Computed values

Interstitial O in beta-Si3N4 (P63/m) (charge -2, no free-carrier scattering, averaged over directions) was studied in r²SCAN + T-matrix and Boltzmann transport (remark: this method missed its lab check on dopants that give free carriers; the defect's scattering is probably a little low; this method makes the pure crystal's conductivity far too high), where its lattice thermal conductivity κL (300 K, 1e17 defects/cm³) equals 205 W/mK, its κL at 300 K with 1 × 10¹⁸ defects/cm³ equals 202 W/mK, its lattice heat conductivity for 1 × 10¹⁹ defects per cubic centimeter at 300 K equals 181 W/mK, its κph (T = 300 K, N_def = 1 × 10²⁰ cm⁻³) equals 113 W/mK and its lattice part of the thermal conductivity at 300 K with 1 × 10²¹ defects per cm³ equals 49.9 W/mK.
Within r²SCAN+rVV10, the reaction Si-O + NH3 → Si-NH2 + H-O of one molecule with one Si-O bond in amorphous MgSiO3 (at one 1.61 Å bond picked as typical, with the attacked Si bonded to 4 O, and the leaving O to 1 Si and 3 Mg at angles of 82°, 99° and 113° to the bond) (remark: not checked against measurements; a learned potential made the glass; other bonds change too; the search is unsure in glasses with a metal) is found to have an energy of the pre-reaction complex relative to the gas-phase molecule and the bare glass of 0.81 eV.